Formula, Method, Remark, Result
cubic SrTiO₃(100) on top of tetragonal Cu₂ZnGeSe₄(001), r²SCAN+rVV10, -, work of separation W_sep 0.92 J m-2; shortest distance across the interface 1.91 angstrom; interface dipole 0.04 eV
tetragonal Nb₄N₅(001) on top of tetragonal BaHI(001), r²SCAN+rVV10, this method failed a lab check: work of separation, work of separation W_sep 0.39 J m-2
antifluorite Ir₂P(110) on top of rhombohedral B₁₃C₂(01-12), r²SCAN+rVV10, -, work of separation W_sep 4.07 J m-2; shortest distance across the interface 1.93 angstrom; V_CPD 0.06 eV
Fm-3m SrF2(111) on P-3m1 MgAl2C2(0001), r²SCAN+rVV10, -, work of separation W_sep 0.33 J m-2; shortest distance across the interface 1.85 angstrom; interface dipole -1.36 eV
tetragonal Ba₂ZnN₂(001) on top of tetragonal ZnSiAs₂(101), r²SCAN+rVV10, -, work of separation W_sep 0.89 J m-2; shortest distance across the interface 1.91 angstrom; interface dipole -3.06 eV
tetragonal TaO₂(100) on top of hexagonal LaCu₂(10-11), r²SCAN+rVV10, -, work of separation W_sep 1.48 J m-2; shortest distance across the interface 2.20 angstrom; V_CPD 1.63 eV
tetragonal HfSiS(001) on top of cementite-type Cr₃C(001), r²SCAN+rVV10, -, work of separation W_sep 2.55 J m-2; shortest distance across the interface 2.17 angstrom; V_CPD 0.30 eV
rock-salt NiO(100) on top of tetragonal AgAlS₂(101), r²SCAN+rVV10, -, work of separation W_sep 1.26 J m-2; shortest distance across the interface 1.81 angstrom; interface dipole -1.77 eV
Nb(110) on top of CoSi(001) (FeSi type), r²SCAN+rVV10, this method failed its lab check, work of separation W_sep 4.31 J m-2; work of adhesion Wad (at most 2γ_metal) 4.31 J m-2; equilibrium contact angle 42 degrees
hexagonal Ti₂GaC(0001) on top of rhombohedral Pt₂Te₃(0001), r²SCAN+rVV10, -, work of separation W_sep 2.39 J m-2; shortest distance across the interface 2.63 angstrom; V_CPD 0.14 eV
orthorhombic CrB(021) on top of columbite CaNb₂O₆(110), r²SCAN+rVV10, this method failed a lab check: work of separation, work of separation W_sep 2.80 J m-2
Pnma BaSi2O5(100) on R-3c ScBO3(10-14), r²SCAN+rVV10, -, work of separation W_sep 0.97 J m-2; shortest distance across the interface 2.23 angstrom; interface dipole -3.69 eV
orthorhombic ScAlN₂(010) [wurtzite (10-10)] on top of cubic CsCl(110), r²SCAN+rVV10, -, work of separation W_sep 0.58 J m-2; shortest distance across the interface 2.72 angstrom; interface dipole 2.31 eV
Pm-3m NdHg(110) on R-3m Bi3Se4(0001), r²SCAN+rVV10, -, work of separation W_sep 1.88 J m-2; shortest distance across the interface 2.70 angstrom; V_CPD -1.21 eV
orthorhombic AgCu₂PS₄(110) on top of trigonal BaZnO₂(0001), r²SCAN+rVV10, -, work of separation W_sep 0.91 J m-2; shortest distance across the interface 1.92 angstrom; interface dipole 2.12 eV
orthorhombic Bi₂SiO₅(100) on top of cubic CuCl(100), r²SCAN+rVV10, -, work of separation W_sep 0.87 J m-2; shortest distance across the interface 1.94 angstrom; interface dipole -1.27 eV
orthorhombic Nb₃B₄(001) on top of orthorhombic SrCaGe(100), r²SCAN+rVV10, this method failed a lab check: work of separation, work of separation W_sep 1.56 J m-2
rhombohedral KDyS₂(10-14) on top of cubic CsBr(110), r²SCAN+rVV10, -, work of separation W_sep 0.38 J m-2; shortest distance across the interface 3.11 angstrom; interface dipole 0.67 eV
half-Heusler LiAlSi(100) on top of cubic SrO(100), r²SCAN+rVV10, -, work of separation W_sep 1.35 J m-2; shortest distance across the interface 1.86 angstrom; interface dipole 2.76 eV
CuZn(110) on top of V-terminated SrVO₃(001) (cubic perovskite type), r²SCAN+rVV10, -, work of separation W_sep 1.07 J m-2; work of adhesion Wad (at most 2γ_metal) 1.07 J m-2; equilibrium contact angle 110 degrees; vertical distance across the interface 2.16 angstrom
Im-3m Ta(110) on Cmce P(010), r²SCAN+rVV10, this method failed a lab check: work of separation, work of separation W_sep 3.22 J m-2
I4/mmm SrO2(001) on P63mc CdSe(10-10), r²SCAN+rVV10, -, work of separation W_sep 0.44 J m-2; shortest distance across the interface 2.36 angstrom; interface dipole -1.22 eV
C-type Pr₂O₃(110) on top of cubic SiC₂N₄(110), r²SCAN+rVV10, -, work of separation W_sep 0.70 J m-2; shortest distance across the interface 1.58 angstrom; interface dipole -0.69 eV
cubic HfN(100) on top of cubic HfC(100), r²SCAN+rVV10, -, work of separation W_sep 4.56 J m-2; shortest distance across the interface 2.22 angstrom; V_CPD -1.90 eV
AgMg(110) on YF3(010) (β-YF3 structure), r²SCAN+rVV10, this method failed a lab check: a work of adhesion's change between two substrates, work of separation W_sep 0.41 J m-2; work of adhesion Wad (at most 2γ_metal) 0.41 J m-2; equilibrium contact angle 129 degrees
CuZn(110) on S-ended Ti2SC(0001) (211 MAX structure), r²SCAN+rVV10, -, work of separation W_sep 1.66 J m-2; work of adhesion Wad (at most 2γ_metal) 1.66 J m-2; equilibrium contact angle 89 degrees; vertical distance across the interface 2.14 angstrom
Fm-3m PrH2(111) on R3c Ag3AsS3(11-20), r²SCAN+rVV10, this method failed a lab check: work of separation, work of separation W_sep 1.70 J m-2
Fm-3m LaS(100) on Fm-3m NdSe(100), r²SCAN+rVV10, -, work of separation W_sep 1.65 J m-2; shortest distance across the interface 2.86 angstrom; V_CPD -0.57 eV
TaN(10-10) [P-6m2] on top of hexagonal AuSn(10-10), r²SCAN+rVV10, -, work of separation W_sep 0.88 J m-2; shortest distance across the interface 2.26 angstrom; V_CPD 1.18 eV
c-BN(110) on top of cubic AlP(110), r²SCAN+rVV10, -, work of separation W_sep 0.57 J m-2; shortest distance across the interface 1.99 angstrom; interface dipole 0.13 eV
hexagonal Ti(0001) on top of rhombohedral MgPSe₃(0001), r²SCAN+rVV10, this method failed a lab check: work of separation, work of separation W_sep 3.25 J m-2
Fm-3m Rb2Se(110) on F-43m AlAs(110), r²SCAN+rVV10, -, work of separation W_sep 0.73 J m-2; shortest distance across the interface 2.40 angstrom; interface dipole -2.79 eV